{"formula": "PtPdNi2Si2", "sg": "P4mm", "case": "Co substituting for Ni, 1 in 8", "xc": "HSE", "mean density of states in a window of roughly ±0.4 eV centred on E_F [states/eV per atom]": 0.113}
{"formula": "Ir3 Ni5", "sg": "Cmmm, No. 65", "xc": "MS0", "mean density of states in a window of roughly ±0.4 eV centred on E_F [states/eV per atom]": 1.263}
{"formula": "Al4 Ba1 Ga1 Zn2", "sg": "Immm, No. 71", "xc": "HSE", "mean density of states in a window of roughly ±0.4 eV centred on E_F [states/eV per atom]": 0.230}
{"formula": "Ag3 La5", "sg": "P4/mmm, No. 123", "case": "Y at the La position (next to 8 Ag and 6 La), 1/20 substitution", "xc": "OFR2", "mean density of states in a window of roughly ±0.4 eV centred on E_F [states/eV per atom]": 1.228}
{"formula": "SrCa3Pt", "sg": "Pm-3m", "xc": "AM05", "mean density of states in a window of roughly ±0.4 eV centred on E_F [states/eV per atom]": 0.664, "Voigt–Reuss–Hill shear modulus [GPa]": 16.97, "Young's modulus (Voigt–Reuss–Hill average) [GPa]": 42.69, "elastic stiffness coefficient c11 [GPa]": 60.54, "elastic stiffness coefficient c12 [GPa]": 13.85, "elastic stiffness coefficient c44 [GPa]": 13.67}
{"formula": "Ca1 P2 Pd4", "sg": "P4_2/mnm, No. 136", "xc": "r2SCAN+SOC", "mean density of states in a window of roughly ±0.4 eV centred on E_F [states/eV per atom]": 0.496}
{"formula": "C2 Mo3 Si1", "sg": "P6_3/mmc, No. 194", "case": "W at the Mo position (6-fold site), 1/24 substitution", "xc": "GGA-PBEsol", "mean density of states in a window of roughly ±0.4 eV centred on E_F [states/eV per atom]": 0.664}
{"formula": "Ba4 Ga1 Ge7", "sg": "P-6m2, No. 187", "xc": "r2SCAN+D3(BJ)", "mean density of states in a window of roughly ±0.4 eV centred on E_F [states/eV per atom]": 0.503}
{"formula": "Ni3Ti-type TiPd3", "xc": "HSE", "mean density of states in a window of roughly ±0.4 eV centred on E_F [states/eV per atom]": 0.256}
{"formula": "Ir1 Ni3 Sn4 Sr2", "sg": "P-4m2, No. 115", "xc": "GGA-PBEsol", "mean density of states in a window of roughly ±0.4 eV centred on E_F [states/eV per atom]": 0.605}
{"formula": "YSi2", "sg": "P6/mmm", "case": "Gd substituting for Y, 1 in 8", "xc": "HSE", "mean density of states in a window of roughly ±0.4 eV centred on E_F [states/eV per atom]": 0.462, "DOS spin polarization near E_F [%]": 0.15, "total spin magnetic moment of the cell [μ_B]": 7.097, "max. atomic spin moment m_s [μ_B]": 7.138}
{"formula": "Al3 Hf2 Rh1", "sg": "R-3m, No. 166", "case": "neutral Al monovacancy, 24 atoms per supercell", "xc": "r²SCAN", "mean density of states in a window of roughly ±0.4 eV centred on E_F [states/eV per atom]": 0.718}
{"formula": "Au1 Mg4 Sc5", "sg": "P4/mmm, No. 123", "xc": "HSE03", "mean density of states in a window of roughly ±0.4 eV centred on E_F [states/eV per atom]": 0.750}
{"formula": "Ge2 Se3", "sg": "R-3m, No. 166", "case": "P at the Se position (6-fold site), 1/21 substitution", "xc": "r2SCAN+rVV10", "mean density of states in a window of roughly ±0.4 eV centred on E_F [states/eV per atom]": 0.371}
{"formula": "Ga3 La1 Ru2", "sg": "P6/mmm, No. 191", "xc": "vdW-DF-cx", "mean density of states in a window of roughly ±0.4 eV centred on E_F [states/eV per atom]": 0.793}
{"formula": "6R-tantalum diselenide", "case": "Sr at the Ta position (site 1 of 2), 1/8 substitution", "xc": "HSE06+D3(BJ)", "mean density of states in a window of roughly ±0.4 eV centred on E_F [states/eV per atom]": 0.332}